Calculated properties

| Crystal | Method | Remark | Thermochemical threshold energy at 0 K [eV] |
|---|---|---|---|
| process IrF2(NH2)(g) + e⁻ → IrF(NH2)(g) + F⁺(g) + 2e⁻ | CCSD(T)//ωB97X-D3(BJ) | not checked against measurements; a ground state's spin is unsure | 21.07 |